| crystal | space group | system | method | remark | result |
|---|---|---|---|---|---|
| YAG (Y3Al5O12) | Ia-3d | Hf on Y's site | r²SCAN with HSE06 band edges | further charges may be stable | number of unpaired spins in charge state +1 0.00; number of unpaired spins in charge state 0 1 |
| gallium(III) nitride (GaN) | - | (Li(Ga) + Al(Ga)) complex | HSE06 | - | association energy (> 0 is attractive) for (Al(Ga)-Li(Ga))^{+} formed from Al(Ga)^{0} + Li(Ga)^{+} 0.03 eV; association energy (> 0 is attractive) for (Al(Ga)-Li(Ga))^{0} formed from Al(Ga)^{0} + Li(Ga)^{0} 0.04 eV; association energy (> 0 is attractive) for (Al(Ga)-Li(Ga))^{-} formed from Al(Ga)^{0} + Li(Ga)^{-} 0.04 eV; association energy (> 0 is attractive) for (Al(Ga)-Li(Ga))^{2-} formed from Al(Ga)^{0} + Li(Ga)^{2-} 0.05 eV |
| NaNbN2 | R-3m | (10-11) surface, ending in half a plane of Na over N, from the bulk band edges | r²SCAN | - | electron affinity (EA) 2.3 eV |
| FeB-type YCu(102) surface | Pnma | terminated by 2 Cu, with Y beneath | r²SCAN | - | displacement of surface copper atoms away from the middle of the slab -0.23 angstrom |
| BaMgNiF6 | P-31c | (10-10) surface, ending in half a plane of Ba2F4 over MgNi, from the bulk band edges | HSE06 | - | ionization energy 7.5 eV |
| MgO | Fm-3m | Al on Mg's site next to Sc on Mg's site | HSE06 | - | association energy (> 0 is attractive) for Fermi energy at the valence band edge -0.45 eV; association energy (> 0 is attractive) for Fermi energy at mid-gap -0.45 eV; association energy (> 0 is attractive) for Fermi energy at the conduction band edge 0.05 eV; association energy (> 0 is attractive) for neutral defects 0.05 eV |
| zinc metasilicate ilmenite | - | Zn vacancy hopping, ion charge: 2, path: the easiest that leads in all three directions | r²SCAN on a learned potential's paths | - | activation energy for migration in all three dimensions 0.40 eV |
| DyRh3B2(10-10) surface | P6/mmm | DyRh-terminated, with B beneath and, on the other side, B-terminated, with 2 Rh beneath | r²SCAN | - | average surface energy 2.14 J m⁻²; tensile surface stress averaged over both faces and all in-plane directions 0.7 N/m |
| monoclinic ZrO2 | P21/c | Sr on Zr's site next to Sr on Zr's site | r²SCAN | the host may rearrange around Sr_Zr–Sr_Zr(-2) | (2-/4-) defect level above the top of the valence band 1.32 eV |
| C3H4KN7O(10-1) surface | P21 | terminated by K (out of KH), with O, H (out of KH) and HN2 beneath | r²SCAN+rVV10 | - | displacement of surface potassium atoms away from the middle of the slab -0.07 angstrom |
| Ba3In2O6 | I4/mmm | V(Ba) defect, at (0, 0, 0.18) on a 4e lattice site | r²SCAN with HSE06 band edges | further charges may be stable | 300 K emission peak width (FWHM) for capture of a CBM electron by the -1 charge state 0.52 eV |
| double perovskite NaLa2IrO6 | - | - | r²SCAN | - | formation enthalpy -2.5 eV atom⁻¹ |
| Cs3Cr2Cl9(10-11) surface | P63/mmc | Cl-terminated, with Cs beneath, from the bulk band edges | r²SCAN+U+rVV10 | - | ionization energy 6.6 eV |
| BaCoGe | P4/nmm | - | r²SCAN+rVV10 | - | shortest Co–Ge distance 2.37 angstrom; shortest Ba–Ge distance 3.34 angstrom |
| Zn3Te2Se | Cc | Ni(Zn) defect, 4a site, fractional coordinates 0.0, 0.24, 0.52, growth limit where the defect forms most readily | r²SCAN+rVV10 with HSE06 band edges | - | defect formation energy of the +2 charge state for E_F at the valence band edge 1.42 eV; defect formation energy of the +1 charge state for E_F at the valence band edge 0.58 eV; defect formation energy of the 0 charge state for E_F at the valence band edge 0.60 eV; defect formation energy of the -1 charge state for E_F at the valence band edge 1.93 eV; defect formation energy of the -2 charge state for E_F at the valence band edge 4.29 eV |
| C2H10F10N2Np2(10-1) surface | C2/c | terminated by F (out of H2F), with F, 2 H (out of H2F) and F beneath | r²SCAN+rVV10 | - | half the trace of the surface stress tensor (tensile positive) 0.9 N/m |
| Y3PO3 | C2/m | Y vacancy hopping, ion charge: 3, path: the easiest | HSE06 on a learned potential's paths | - | migration barrier E_m 1.51 eV |
| tristrontium tungstate (Sr3WO6) | C2/m | (111) surface plane, O-terminated, with O and O beneath, from the bulk band edges | r²SCAN | - | electron affinity (EA) 2.3 eV |
| La5Sn3C(10-10) surface | P63/mcm | Sn-terminated, with La beneath | r²SCAN | - | displacement of surface tin atoms away from the middle of the slab -0.21 angstrom |
| ScCuSi | P-62m | neutral V(Si) defect, 1a position, fractional coordinates 0, 0, 0, silicon-rich environment | r²SCAN | - | E_form 2.5 eV |
| Sr2CoTaO6 | Fm-3m | W(Ta) defect | r²SCAN with HSE06 band edges | further charges may be stable | (+/0) defect level above the top of the valence band 3.30 eV; (+/0) defect level below the bottom of the conduction band 0.68 eV |
| ZnSnSb0.208As1.792 | I-42d | random alloy | r²SCAN+rVV10 | - | energy of mixing 7.5 meV per atom; interaction parameter Ω 0.160 eV per shared site; mass per unit volume 5.58 g cm⁻³; relative volume deviation from Vegard's law 0.0 % |
| Pt3In0.5Zr0.5 | Pm-3m | random alloy | r²SCAN | - | energy of mixing -37.1 meV per atom; interaction parameter Ω -0.593 eV per shared site; mass per unit volume 17.62 g cm⁻³; relative volume deviation from Vegard's law 0.0 % |
| ordered Mg0.75Zn0.25Te(210) surface | P-43m | terminated by a half-occupied layer of MgZn, with Te beneath, from the bulk band edges | HSE06 | - | electron affinity (EA) 3.5 eV |